Computed values

| Compound | Symmetry | Case | Functional | Result |
|---|---|---|---|---|
| Y4Mg3Ir | P4/mmm, No. 123 | Mössbauer hyperfine parameters of 193Ir | r2SCAN | Ir IS vs. Ir metal 1.67 mm/s |
| FeTi2O2(PO4)2 | P21/c | - | r2SCAN+U | elastic constant C44 52.3 GPa; elastic constant C55 46.7 GPa; elastic constant C66 51.6 GPa; elastic constant C15 21.9 GPa; elastic constant C25 19.9 GPa; elastic constant C35 26.3 GPa |
| CsAg3Cl6 | P1 | - | r2SCAN+rVV10 | mean Cs Bader volume 34.3 Å^3; mean Ag Bader volume 18.6 Å^3; mean Cl Bader volume 27.3 Å^3 |
| Ir3PdAl4 | P4/mmm, No. 123 | - | r2SCAN | L* value 72; a* (CIELAB colour) 3; b* value 8; chroma in the CIE L*a*b* colour space 8 |
| RhGeTe | P21, No. 4 | - | r2SCAN+SOC | valence-band spin splitting 240 meV; conduction-band spin splitting 32 meV; linear spin-splitting coefficient of the conduction band 0.37 eV Å |
| BaYFe4O7 | C2, No. 5 | - | r2SCAN+U | mean Ba Bader volume 24.2 Å^3; mean Y Bader volume 12.4 Å^3; mean Fe Bader volume 10.7 Å^3; mean O Bader volume 14.3 Å^3 |
| Tl2CrZr2S6 | C2/m, No. 12 | - | r2SCAN | calculated minimum direct energy gap 0.16 eV; calculated band gap with SOC 0.12 eV |
| Na3AgF7 | Cm, No. 8 | - | r2SCAN | m_e*[010] 5.8 m_0; m_e* at 7° from the ab-plane normal 6.0 m_0; electron m* at 7° relative to the a axis 6.9 m_0 |
| RhSe6Cl3 | R-3c, No. 167 | - | r2SCAN+rVV10 shifted to the HSE06 gap | n(0) 3.08; optical permittivity ε_opt 9.48; n(589 nm) 3.51; birefringence Δn at long wavelengths 0.190; Δn at 589 nm 0.268; E_onset (direct absorption, α = 1/μm) 2.75 eV |
| Hf2RhIrGe2 | Pmc21 | - | r2SCAN | optical reflectivity R at 450 nm 45 %; optical reflectivity R at 550 nm 50 %; optical reflectivity R at 633 nm 53 %; optical reflectivity R at 650 nm 52 % |
| FrRb4I5 | R-3m, No. 166 | - | r2SCAN+rVV10 | electron effective mass in the ab plane 0.36 m_0; c-axis electron effective mass 0.45 m_0 |
| MnNiAs6 | C2/m, No. 12 | - | r2SCAN | principal EFG component V_zz at the Mn site 1.13 ×10²¹ V/m²; EFG asymmetry (Mn) 0.39; Mn quadrupolar coupling magnitude 9.01 MHz; Mn NQR frequency ν_NQR (highest line) 2.63 MHz; principal EFG component V_zz at the Ni site -1.65 ×10²¹ V/m²; EFG asymmetry (Ni) 0.25 |
| C8H12CaN2O8 | P21/c, No. 14 | - | r2SCAN+rVV10 | electron effective mass m_n* (density of states) 6.2 m_0; 300 K effective density of conduction-band states N_C 3.9e+20 per cm³; energy offset of the second conduction band from the first 0.00 eV; hole effective mass m_h* 3.4 m_0; effective hole mass for density of states calculations 4.7 m_0; effective density of states in the valence band at 300 K 2.5e+20 per cm³ |
| η-Nb3Ni2Si | - | - | r2SCAN | ⟨q_Bader⟩(Nb) 0.65 e; ⟨q_Bader⟩(Ni) -0.78 e; ⟨q_Bader⟩(Si) -0.39 e |
| Au7Bi2 | R-3m, No. 166 | - | r2SCAN | nearest-neighbour spacing d(Au–Au) 2.78 Å; nearest-neighbour bond length d(Au–Bi) 3.18 Å |
| Sr2Au3As | Fmmm, No. 69 | - | r2SCAN | V/N 25.2 Å3/atom |